DFT results

* Al₃Cu₃MoNb (space group Pmm2), uniaxial [001] strain of +2.4%, laterally clamped: hybrid DFT (HSE06) theoretical energy band gap 0.00 eV
* Al₃C₄Mo (space group R3̄m): PET-MAD-S 1.6 (machine-learned potential) K0 224 GPa